TaCl5 + Al(N(CH3)2)3 → Ta(N(CH3)2)Cl4 + Al(N(CH3)2)2Cl (ligand exchange, gas phase) by PBE0-D3(BJ)//ωB97X-D3(BJ) (remark: not checked against measurements; a lower saddle may exist) → transition-state enthalpy at 298 K (relative to the separated reactants, singlet path, step 2 of 2) -72.9 kJ/mol
RhCl(CO) + SiH2Cl2 → Rh(SiH2Cl)Cl2(CO) (gas phase, oxidative addition) by r2SCAN-D4//ωB97X-D3(BJ) (remark: the same calculation in ωB97M-V missed its lab check on activation energies; a lower saddle may exist) → transition-state enthalpy at 298 K (relative to the separated reactants, singlet path, step 2 of 2) -97.2 kJ/mol
gas-phase reaction SiCl(CH3)3 + Si(NH2)(OSiH3)3 → Si(CH3)3(NH2) + SiCl(OSiH3)3, second reactant: a molecular model of an amino group on oxide; surface modeled: silicon oxynitride by PBE0-D3(BJ)//ωB97X-D3(BJ) (remark: not checked against measurements) → transition-state enthalpy at 298 K (relative to the separated reactants, singlet path, step 2 of 2) 32.2 kJ/mol
the gas-phase ligand exchange ScCp3 + Al(CH3)3 → Sc(CH3)Cp2 + Al(CH3)2Cp by PW6B95-D3(BJ)//ωB97X-D3(BJ) (remark: not checked against measurements) → transition-state enthalpy at 298 K (relative to the separated reactants, singlet path, step 1 of 2) -15.3 kJ/mol
the gas-phase silylation Pt(CH3)2(CO)2 + SiH4 → Pt(SiH3)(CH3)(CO)2 + CH4 by r2SCAN-D4//ωB97X-D3(BJ) (remark: not checked against measurements) → transition-state enthalpy at 298 K (relative to the separated reactants, singlet path, step 1 of 2) 79.9 kJ/mol
vapor-phase conversion of HfCl4 and SiH2Cl2 into HfHCl3 and SiHCl3 by exchange of ligands by PBE0-D3(BJ)//ωB97X-D3(BJ) (remark: not checked against measurements; a lower saddle may exist) → transition-state enthalpy at 298 K (relative to the separated reactants, singlet path, step 1 of 2) 89.6 kJ/mol
gas-phase silyl group transfer between MoO2I2 and Si2H6 producing MoO2(SiH3)I and SiH3I by PBE0-D3(BJ)//ωB97X-D3(BJ) (remark: not checked against measurements; DFT didn't confirm the whole path; part of the path wasn't followed, so the barrier may be higher) → transition-state enthalpy at 298 K (relative to the separated reactants, singlet path) 109.2 kJ/mol
vapor-phase conversion of Ta(CH3)3Cl2 and AlH3 into TaH(CH3)2Cl2 and AlH2(CH3) by exchange of ligands by ωB97M-V//ωB97X-D3(BJ) (remark: not checked against measurements; one step's saddle wasn't found in DFT) → transition-state enthalpy at 298 K (relative to the separated reactants, singlet path, step 2 of 2) -46.6 kJ/mol